Calculated properties

| formula | case | functional | remark | result |
|---|---|---|---|---|
| hydroxyl-covered (0001) face of alpha-Al2O3 bearing 15.3 bridged OH groups per square nanometre | I atom (bonded to Ti; accepting 2 H bonds from O; one of 4 alike) of intact adsorbed TiI4, surface coverage 0.73 nm⁻² | r2SCAN ΔSCF on r2SCAN+rVV10 geometries | not checked against measurements | core-level I 3d5/2 binding-energy shift (relative to I bonded to Ti in gaseous titanium tetraiodide) -3.33 eV; initial-state part of the I 3d5/2 shift (relative to I bonded to Ti in gaseous titanium tetraiodide) -2.41 eV; final-state (screening) part of the I 3d5/2 shift (relative to I bonded to Ti in gaseous titanium tetraiodide) -0.92 eV |
| Ir(111), with a quarter layer of O in fcc hollows (2×2) | I atom (bonded to 3 Ir of the surface; accepting an H bond from O) of reacted HI (split into I (on Ir) and H (on O)), coverage 0.98 per nm² | r2SCAN ΔSCF on r2SCAN+rVV10 geometries | not checked against measurements; other products may be lower | core-level I 3d5/2 binding-energy shift (relative to I bonded to H in gaseous HI, after adding the adsorbate-free surface's work function) -2.12 eV; initial-state part of the I 3d5/2 shift (relative to I bonded to H in gaseous HI, after adding the adsorbate-free surface's work function) 1.97 eV; final-state (screening) part of the I 3d5/2 shift (relative to I bonded to H in gaseous HI, after adding the adsorbate-free surface's work function) -4.09 eV |
| dimerized Si(100) (2×1) with a monolayer of H, one on each dimer atom | I atom (in H2ISi; bonded to Si) of the adsorbed product of the step Si-H* + SiH2I2 → Si-SiH2I* + HI, surface coverage 0.85 nm⁻² | PBEsol ΔSCF on r2SCAN+rVV10 geometries | not checked against measurements; the product may have lower forms | core-level I 3d5/2 binding-energy shift (relative to I bonded to Si in gaseous SiH2I2) -1.87 eV |
| Mo(110), with half a layer of O in threefold hollows (2×1) | I atom (bonded to Si) of intact adsorbed SiH2I2, coverage 0.89 per nm² | PBEsol ΔSCF on r2SCAN+rVV10 geometries | not checked against measurements; at best metastable, as a reacted form is lower | core-level I 3d5/2 binding-energy shift (relative to I bonded to Si in gaseous SiH2I2, after adding the adsorbate-free surface's work function) -1.06 eV |
| bare Cu(111) | I atom (bonded to C, and to 2 Cu of the surface) of intact adsorbed EtI, coverage 1.14 per nm² | RPBE ΔSCF on r2SCAN+rVV10 geometries | not checked against measurements | core-level I 3d5/2 binding-energy shift (relative to I bonded to C in gaseous EtI, after adding the adsorbate-free surface's work function) -1.29 eV |
| α-cristobalite SiO2(101) with 4.9 single silanols per nm² | I atom (in H2HfI2N; bonded to Hf; one of 2 alike) of the adsorbed product of the step O-HfI3* + NH3 → O-HfI2(NH2)* + HI (earlier: HfI4 binds at O-H and loses I as HI), coverage 0.61 per nm² | HSE06 ΔSCF on r2SCAN+rVV10 geometries | not checked against measurements; the product may have lower forms | core-level I 3d5/2 binding-energy shift (relative to I bonded to Hf in gaseous HfI4) -1.01 eV |